B8 aluminium phosphide, P-site Sn (Sn_P), 1-in-18 replacement / r2SCAN / DOS within ~0.4 eV of E_F: 0.170 states/eV per atom
rhombohedral W₅Al₂C₃ (R3̄m, #166), W-site Mo (Mo_W) (site 3 of 3), 1-in-20 replacement / HSE06 (remark: doubtful: the cells may differ in a second way, such as a distortion that only some of them made, so their differences needn't come from the stated change) / DOS within ~0.4 eV of E_F: 0.448 states/eV per atom